V_O in a-In-Ga-O (In:Ga = 2:1), mean value over samples by DD-PBE0 + transition-state theory with r2SCAN prefactors (remark: a learned potential made the glass; not checked against measurements) => defect diffusivity at 100 °C in charge state +2, as log10(D in cm²/s) -19.0, defect diffusivity at 200 °C in charge state +2, as log10(D in cm²/s) -15.2, defect diffusivity at 300 °C in charge state +2, as log10(D in cm²/s) -12.7, defect diffusivity at 400 °C in charge state +2, as log10(D in cm²/s) -11.0
surface reaction cyclo[CH(CH$_2$CH$_3$)CH$_2$CH$_2$CH$_2$CH$_2$](ads) → cyclo[C(CH$_2$CH$_3$)CH$_2$CH$_2$CH$_2$CH$_2$](ads) + H(ads) on Ir(211) by optB88-vdW//rev-vdW-DF2 (remark: the same calculation in rev-vdW-DF2 missed its lab check) => barrier height from the adsorbed reactant to the transition state 0.51 eV, apparent activation energy relative to the gas-phase reactant -0.57 eV
substitutional N at the O site in a-InGaZnO with In:Ga:Zn = 10:1:1, O site initially coordinated by four In (2.09, 2.15, 2.26, 2.42 Å), Fermi level at the CBM, chemical potentials from ½N$_2$ and ½O$_2$ by DD-PBE0 (remark: a learned potential made the glass; not checked against measurements, and a related check on crystals missed; one site in one model) => formation energy in charge state -1 3.72 eV
Hf(NEt2)4 adsorbed on amorphous SiO2 with 4.1 F per nm², adsorbed without dissociation, 0.69/nm² by RPBE-D3//r2SCAN+rVV10 (remark: not checked against measurements; one small patch, and a learned potential made the glass; the surface is metastable, as it has a lower form) => E$_{ad}$ (negative values indicate attraction to the surface) -1.05 eV
gas-phase DEA reaction NCl$_2$ + e⁻ → NCl + Cl⁻ by B2GP-PLYP-D3(BJ)//ωB97X-D3(BJ) (remark: not checked against measurements) => 0 K thermochemical threshold energy -1.68 eV
clean (111) surface of platinum in comparison with amorphous SiO$_2$ bearing 4.1 OH per square nanometer, initial uptake of tricarbonyl(trimethylenemethane)ruthenium after the inhibitor trimethoxy(propyl)silane (100 Pa; a layer with a one-molecule gap in each cell wherever it stays), at 10 Pa precursor by transition-state theory on rev-vdW-DF2//r2SCAN+rVV10 (no better than guessing on published processes) (remark: this method missed its lab check on sticking probabilities; first steps on ideal surfaces, not a film's selectivity; one patch of a glass that a learned potential made; the limits are for a further step that takes 1 s or no time; the reference surface relaxed to a lower form; the slab has a lower form; this approach missed its lab check on selectivity; uptake on Pt(111) is rough) => minimum log10 ratio of the uptake rate on Pt(111) to that on SiO$_2$ at 250 °C 7.9, minimum log10 ratio of the uptake rate on Pt(111) to that on SiO$_2$ at 350 °C 7.5, upper end of the range of log10(rate on Pt(111) / rate on SiO$_2$) for uptake at 250 °C 10.3, upper end of the range of log10(rate on Pt(111) / rate on SiO$_2$) for uptake at 350 °C 11.6
P42/nmc tetragonal ZrO$_2$ containing 18.8% cerium on the metal sites, fully relaxed, single Zr$_{26}$Ce$_6$O$_{64}$ SQS by hybrid DFT (HSE06) (remark: not checked against measurements) => computed band gap (counting any defect levels) 4.13 eV
surface step CHCHCHCHCHCHO* + O* → CHCHCHCHCHCO* + OH* on the (111) face of rhodium by harmonic transition-state theory on r2SCAN+rVV10//rev-vdW-DF2 (remark: the same calculation in rev-vdW-DF2 missed its lab check on barriers; the slab's lower magnetic state isn't used) => log₁₀(k$_1$/s⁻¹), forward step, per site with θ = 1 for each adsorbed reactant, T = 200 °C -2.4, log₁₀(k$_1$/s⁻¹), forward step, per site with θ = 1 for each adsorbed reactant, T = 300 °C 0.3, log₁₀(k$_1$/s⁻¹), forward step, per site with θ = 1 for each adsorbed reactant, T = 400 °C 2.3, log10 of the reverse reaction rate per site in s⁻¹ at unit coverages and 300 °C -1.0